Computed values

| formula | space group | method | result |
|---|---|---|---|
| C₁₁H₁₀N₂O₃ | P2₁/m | r2SCAN+rVV10 | cell volume per atom 9.3 Å³/atom |
| Ba2 Ge1 Pd6 Sb1 | C2/m | r2SCAN meta-GGA | (ρλ)_max (worst transport axis) 41.0 ×10⁻¹⁶ Ω m² |
| Ag1 Pu1 Te2 | P4̄2₁m | r2SCAN+rVV10 | net magnetization 0.48 T |
| BaV13O18 | P-1 | HSE06 hybrid DFT | maximum absolute site-projected moment within V spheres 1.87 Bohr magnetons |
| In1 Ni2 Te1 | Pbcm | r2SCAN meta-GGA | formation energy from the elements -0.18 eV per atom |
| Rb2MgNp3O12 | C2/m | r2SCAN+U | net magnetization 0.037 T |
| Mn1 O3 Se1 | P2₁/c | r2SCAN+U | average QTAIM atomic volume of Mn 10.7 Å^3; average QTAIM atomic volume of Se 16.6 Å^3; average QTAIM atomic volume of O 15.0 Å^3 |
| Ba2 F18 Ni7 | P1̄ | r2SCAN+U shifted to the HSE06 gap | threshold energy for direct absorption of 1 per micrometer 6.26 eV; computed blueshift of the absorption onset from the bandgap 0.28 eV; threshold energy for direct absorption of 10 per micrometer 7.28 eV; direct absorption coefficient at 589 nm 0.00 per μm; ideal solar cell efficiency η (thickness L = 0.5 μm, direct absorption) 0.0 % |
| Al2 Ga4 La3 | C2/m | r2SCAN meta-GGA | single-crystal elastic constant C46 -2.8 GPa |
| Co1 Si2 Y1 | P2₁/m | r2SCAN meta-GGA | 4d-projected local density of states at the Fermi level per eV per yttrium atom 0.47; 3d-projected local density of states at the Fermi level per eV per cobalt atom 0.49; 3p-projected local density of states at the Fermi level per eV per silicon atom 0.18 |
| Zr2ON2 | P1 | r2SCAN shifted to the HSE06 gap | threshold energy for direct absorption of 1 per micrometer 3.45 eV; computed blueshift of the absorption onset from the bandgap 0.63 eV; threshold energy for direct absorption of 10 per micrometer 3.93 eV; direct absorption coefficient at 589 nm 0.00 per μm; ideal solar cell efficiency η (thickness L = 0.5 μm, direct absorption) 2.3 % |
| C2 Mn4 Sn1 Zn1 | P6̄m2 | r2SCAN meta-GGA | cell volume per atom 12.5 Å³/atom |